First-principles data

* a-HfO₂ with an OH site density of 6.7 sites/nm², reaction Hf(NMe2)4 → HfC8H24N4(H)* (in which the surface's O-H bond parts, with what it took from the surface in brackets; Hf(NMe2)4 = tetrakis(dimethylamido)hafnium) at a full inhibitor layer of isopropanol (bound by iPrOH + OH* → C3H7O* + H2O; 5.0 per nm²), 1.19 nm² slab cell, gas phase at 10 Pa: transition-state theory on ωB97M-V//r2SCAN+rVV10 (remark: not checked against measurements; one patch of a glass that a learned potential made; with estimated vibrations) Arrhenius activation energy referenced to the adsorbed state at 250 °C 2.07 eV, decadic logarithm of the rate coefficient in s⁻¹ for reaction out of the adsorbed state at 250 °C -10.0, log10(r_fwd / s⁻¹) per site at 250 °C, reverse reaction neglected -17.9
* amorphous SiO2 with 4.1 OH per nm², reaction O-H* + Cu(dmap)2 → O-Cu(dmap)* + Hdmap (Cu(dmap)2 = bis(1-dimethylamino-2-propoxo)copper) at a full inhibitor layer of (dimethylamino)trimethylsilane (bound by SiMe3(NMe2) + H* → SiC3H9* + C2H7N; 2.8 per nm²), 1.45 nm² cell, gas at 10 Pa: transition-state theory on HSE06-D3(BJ)//r2SCAN+rVV10 (remark: not checked against measurements; crowded by its periodic images; one patch of a glass that a learned potential made; the slab has a lower form; with estimated vibrations) Arrhenius activation energy referenced to the adsorbed state at 250 °C 2.00 eV, decadic logarithm of the rate coefficient in s⁻¹ for reaction out of the adsorbed state at 250 °C -9.4
* bare Ru(0001), reaction Mn(EtCp)2 → C14H17Mn* + H* (by C-H scission; Mn(EtCp)2 = bis(ethylcyclopentadienyl)manganese), 1.01 nm² cell, gas at 10 Pa: transition-state theory on r2SCAN+rVV10 (remark: this method missed its lab check on sticking probabilities; crowded by its periodic images; the adsorbed molecule has a nearly broken bond) Arrhenius activation energy referenced to the adsorbed state at 250 °C 0.18 eV, log10(A / s⁻¹) for the reaction from the adsorbed state at 250 °C 13.1, decadic logarithm of the rate coefficient in s⁻¹ for reaction out of the adsorbed state at 250 °C 11.3
* TiN(111) with NH adsorbed at full coverage in the would-be N positions of the next layer, reaction N-H* + Hf(NEtMe)4 → N-Hf(NEtMe)3* + HNEtMe (Hf(NEtMe)4 = tetrakis(ethylmethylamido)hafnium), 1.47 nm² slab cell, gas phase at 10 Pa: transition-state theory on r2SCAN+rVV10 (remark: this method missed its lab check on sticking probabilities; from a constrained structure, not a true saddle; with estimated vibrations) Arrhenius activation energy referenced to the adsorbed state at 250 °C 1.12 eV, log10(A / s⁻¹) for the reaction from the adsorbed state at 250 °C 8.7, decadic logarithm of the rate coefficient in s⁻¹ for reaction out of the adsorbed state at 250 °C -2.1, log10 of the reactive sticking coefficient at 250 °C -13.1
* Cu(111) (clean surface), reaction [C6H6N]* + HfCp2Me2 → Me* + [C6H6N]Hf(C5H5)2Me (HfCp2Me2 = bis(cyclopentadienyl)dimethylhafnium) at a full inhibitor layer of aniline (bound by aniline → C6H6N* + ½ H2; 5.4 per nm²), 1.48 nm² slab cell, gas phase at 10 Pa: transition-state theory on rev-vdW-DF2//r2SCAN+rVV10 (remark: not checked against measurements; a higher saddle may lie on the way; a surface atom is drawn up, over an unknown barrier; an inhibitor lifts off the surface, over an unknown barrier; from a constrained structure, not a true saddle; includes a rearrangement of the surface; the top may be a constrained point on the way into the layer; with estimated vibrations) Arrhenius activation energy referenced to the adsorbed state at 250 °C 1.62 eV, decadic logarithm of the rate coefficient in s⁻¹ for reaction out of the adsorbed state at 250 °C -3.6, log10 of the backward rate constant (s⁻¹) at 250 °C 0.8, log10 of the reactive sticking coefficient at 250 °C -18.2
* wurtzite-type CoO(0001) surface with a bridging OH coverage of 5.7 nm⁻² (model of the native oxide of Co), reaction Ru(tmm)(CO)3 → Ru(tmm)(CO)2* + CO (Ru(tmm)(CO)3 = tricarbonyl(trimethylenemethane)ruthenium) at a full inhibitor layer of butylphosphonic acid (bound by BuPO3H2 → PC4H10O3* + H*; 2.8 per nm²), less one molecule per cell,, 1.40 nm² slab cell, gas phase at 10 Pa: transition-state theory on r2SCAN+rVV10 (remark: not checked against measurements; an unconfirmed saddle; with estimated vibrations) Arrhenius activation energy referenced to the adsorbed state at 250 °C 1.72 eV, log10(A / s⁻¹) for the reaction from the adsorbed state at 250 °C 13.3, decadic logarithm of the rate coefficient in s⁻¹ for reaction out of the adsorbed state at 250 °C -3.3, log10 of the reactive sticking coefficient at 250 °C -12.6
* amorphous Si₃N₄ with 4.3 NH₂ and 4.3 NH per 100 Å² of surface, reaction N-H* + Y(MeCp)3 → N-Y(MeCp)2* + MeCpH (Y(MeCp)3 = tris(methylcyclopentadienyl)yttrium), 1.16 nm² slab cell, gas phase at 10 Pa: transition-state theory on optB88-vdW//r2SCAN+rVV10 (remark: r2SCAN+rVV10 missed its lab check on sticking probabilities; its edge-sharing tetrahedra may be unusually reactive; one patch of a glass that a learned potential made; the reference surface relaxed to a lower form; the slab has a lower form) Arrhenius activation energy referenced to the adsorbed state at 250 °C 1.03 eV, decadic logarithm of the rate coefficient in s⁻¹ for reaction out of the adsorbed state at 250 °C 3.1, log10 of the backward rate constant (s⁻¹) at 250 °C 7.3, log10 of the reactive sticking coefficient at 250 °C -0.8
* W(110) (clean surface), reaction Zr(NMe2)4 → C8H23N4Zr* + H* (by C-H scission; Zr(NMe2)4 = tetrakis(dimethylamido)zirconium) at a full inhibitor layer of butanethiol (bound by BuSH → C4H9S* + ½ H2; 6.1 per nm²), less one molecule per cell,, 1.48 nm² slab cell, gas phase at 10 Pa: transition-state theory on rev-vdW-DF2//r2SCAN+rVV10 (remark: not checked against measurements; from a constrained structure, not a true saddle; the reference layer relaxed to a lower form; with estimated vibrations) Arrhenius activation energy referenced to the adsorbed state at 250 °C 4.20 eV, decadic logarithm of the rate coefficient in s⁻¹ for reaction out of the adsorbed state at 250 °C -32.5, log10 of the reactive sticking coefficient at 250 °C -46.9
* hydroxylated monoclinic ZrO2(-111), with 4.5 bridging OH per nm², carrying the product of O-H* + Ru(dmpd)2 → O-Ru(dmpd)* + Hdmpd, reaction Ru(dmpd)* + H2 → RuH(dmpd)* + H* (with that H on an atom that held the fragment), 1.33 nm² slab cell, gas phase at 10 Pa: transition-state theory on ωB97M-V//r2SCAN+rVV10 (remark: not checked against measurements; includes a rearrangement of the surface; the precursor's own reaction is doubtful) Arrhenius activation energy referenced to the adsorbed state at 250 °C 0.82 eV, decadic logarithm of the rate coefficient in s⁻¹ for reaction out of the adsorbed state at 250 °C 5.9, log10(r_fwd / s⁻¹) per site at 250 °C, reverse reaction neglected -0.9
* amorphous WO3 with 4.1 OH per nm² (a model of tungsten's native oxide), carrying the product of O-H* + RuCpEt(CO)2 → O-Ru(C5H5)(CO)2* + C2H6, reaction Ru(C5H5)(CO)2* + H2 → RuH(C5H5)(CO)2* + H* (with that H on an atom that held the fragment, and then RuC7H6O2 leaves to the gas), 1.46 nm² slab cell, gas phase at 10 Pa: transition-state theory on r2SCAN+rVV10 (remark: not checked against measurements; one patch of a glass that a learned potential made; the precursor's own reaction is doubtful) Arrhenius activation energy referenced to the adsorbed state at 250 °C 1.17 eV, log10(A / s⁻¹) for the reaction from the adsorbed state at 250 °C 12.4, decadic logarithm of the rate coefficient in s⁻¹ for reaction out of the adsorbed state at 250 °C 1.1, log10 of the backward rate constant (s⁻¹) at 250 °C 2.4, Ea,des of the gaseous product at 250 °C (Arrhenius) 0.77 eV, log10 of the pre-exponential factor for product desorption in s⁻¹ at 250 °C 18.0
* amorphous Al2O3 with 7.2 OH per nm², reaction [C6H5N]H* + InMe3 → [C6H5N]InMe2* + CH4 (InMe3 = trimethylindium) at a full inhibitor layer of aniline (bound by aniline + OH* → C6H6N* + H2O; 4.5 per nm²), less one molecule per cell,, 1.11 nm² cell, gas at 10 Pa: transition-state theory on HSE06-D3(BJ)//r2SCAN+rVV10 (remark: not checked against measurements; one patch of a glass that a learned potential made; the slab has a lower form; with estimated vibrations) Arrhenius activation energy referenced to the adsorbed state at 250 °C 1.53 eV, decadic logarithm of the rate coefficient in s⁻¹ for reaction out of the adsorbed state at 250 °C -0.1, log10 of the backward rate constant (s⁻¹) at 250 °C 0.2, log10 of the reactive sticking coefficient at 250 °C -10.0